underdense amorphous InGaZnO₄ of density 4.75 g/cm³, O atom (bonded to 1 In and 2 Ga; 2.78 Å from the defect) at interstitial H (charge -1; as H on metal; nearest metals Ga at 1.5 Å and In at 3.3 Å); DFT-r2SCAN (remark: such values missed their lab check; a learned potential made the glass; usually not the lowest form at this charge); quadrupole coupling C_Q of ¹⁷O: 5.26 MHz; field-gradient asymmetry η: 0.60